Calculated properties

According to rev-vdW-DF2, the reaction Al(CH3)Br2* → AlBr2* + CH3* on Mo(321) (remark: this method missed its lab check; only an estimate, as no saddle converged; a reactant or product has no intact minimum) has an E$_{TS}$ − E(gas-phase reactant) of -1.88 eV.